Dissolved Be in ScAl [Pm-3m] (rich limits set by the pure elements or spontaneous vacancies, ignoring other compounds) was studied in PBEsol on r2SCAN geometries (remark: the same calculation in r2SCAN missed its lab check; may not be converged with the cell's size; this route is in doubt), where its equilibrium activation energy for diffusion by the Sc vacancy mechanism, relative to its most stable site (Sc-rich limit) equals 4.55 eV and its activation energy for Sc-vacancy-mediated diffusion at equilibrium under Al-rich conditions, referenced to the most stable site equals 1.78 eV.